Simulation summary

InS [P-6m2] (at 1.5 GPa) was studied in PBE+D3(BJ), where its relative enthalpy ΔH vs. the C2/m polymorph equals 36.35 meV per atom.

Within GGA-PBE, chromous bromide [No. 164] (at 3 gigapascals) (remark: doubtful: it includes the strain energy of another functional's geometry) is found to have a relative enthalpy ΔH vs. the C2/m polymorph of 14.83 meV per atom.

trigonal elemental selenium (at 1 gigapascals) was studied in DFT-LDA (remark: doubtful: it includes the strain energy of another functional's geometry), where its relative enthalpy ΔH vs. the C2/m polymorph equals -20.63 meV per atom.